{"compound": "NH₂ on clean β-Si₃N₄(101̄0)", "system": "coverage 0.76 per nm², intact", "method": "RPBE-D3//r2SCAN+rVV10", "remark": "not checked against measurements; a bond of the surface opens", "adsorption energy (negative if bound) [eV]": -4.56}
{"compound": "WCl₅* on Si-terminated tetragonal WSi₂(112) with I* preadsorbed at 5.6 nm⁻²", "system": "1.24 nm² cell", "method": "rev-vdW-DF2", "remark": "this method missed its lab check on clean surfaces; the surface itself rearranges; the layer rearranges into a higher form than its reference, and a lower one may exist; the layer has a lower arrangement that the search missed; may include a further rebuilding of the surface", "adsorption energy (negative if bound) [eV]": -0.54}
{"compound": "Cp2Ru on the clean IrO₂(110) surface", "system": "coverage 0.83 per nm², intact", "method": "rev-vdW-DF2", "remark": "the same calculation in r2SCAN+rVV10 missed its lab check; partly dissociated, with a bond stretched by over 18%; distant slab atoms move, so it may depend on the cell's size; the thin slab distorts", "adsorption energy (negative if bound) [eV]": -2.74}
{"compound": "H2O adsorbed on Mo(110) precovered with 1.1 PhMe per nm²", "system": "1.75 nm² cell", "method": "RPBE//rev-vdW-DF2", "remark": "the same calculation in rev-vdW-DF2 missed its lab check on clean surfaces", "adsorption energy (negative if bound) [eV]": -0.23}
{"compound": "octafluorocyclobutane adsorbed on bare In0.5Ga0.5As(110)", "system": "coverage 0.69 per nm², intact", "method": "r2SCAN+rVV10", "remark": "this method missed its lab check; the alloy is an ordered stand-in", "adsorption energy (negative if bound) [eV]": -0.44}
{"compound": "(CH3)3SiN(CH3)2 adsorbed on bare Re(0001)", "system": "coverage 0.95 per nm², intact", "method": "r2SCAN+rVV10", "remark": "this method missed its lab check", "adsorption energy (negative if bound) [eV]": -1.44}
{"compound": "CO adsorbed on the Cl-precovered (4.0 nm⁻²), Al/Rh-terminated RhAl(110) surface", "system": "1.01 nm² cell", "method": "rev-vdW-DF2", "remark": "this method missed its lab check on clean surfaces", "adsorption energy (negative if bound) [eV]": -1.73, "change in adsorption energy from the clean surface (positive if weaker) [eV]": 0.15}
{"compound": "HfCp(NMe2)3 adsorbed on bare hexagonal La2O3(0001)", "system": "coverage 0.83 per nm², intact", "method": "RPBE-D3//r2SCAN+rVV10", "remark": "not checked against measurements", "adsorption energy (negative if bound) [eV]": -1.59}
{"compound": "GaMe3 adsorbed on diamond(111), with one H on each top C atom", "system": "coverage 1.14 per nm², intact", "method": "rev-vdW-DF2//r2SCAN+rVV10", "remark": "not checked against measurements", "adsorption energy (negative if bound) [eV]": -0.38}
{"compound": "SiH₄ on NiSi(111) with mixed Ni/Si termination and a dmap precoverage of 1.9 per nm²", "system": "1.54 nm² cell, dmap: 1-dimethylamino-2-propoxide", "method": "optB88-vdW//rev-vdW-DF2", "remark": "the same calculation in rev-vdW-DF2 missed its lab check on clean surfaces; an adsorbed state may be short-lived; the layer has a lower arrangement that the search missed", "adsorption energy (negative if bound) [eV]": -0.40}
{"compound": "CH3CH2CH3 adsorbed on Al-terminated Ni2Al3(10-11)", "method": "r2SCAN+rVV10//rev-vdW-DF2", "remark": "the same calculation in rev-vdW-DF2 missed its lab check", "adsorption energy (negative if bound) [eV]": -0.30, "formation energy (against CH4(g) and H2(g)) [eV]": 1.21}
{"compound": "Mo(CO)₆ adsorbed on Si(100)-(2×1) with one NH₂ and one H per dimer, all NH₂ on the same side of the row", "system": "coverage 0.85 per nm², intact", "method": "HSE06-D3//r2SCAN+rVV10", "remark": "not checked against measurements", "adsorption energy (negative if bound) [eV]": -0.60}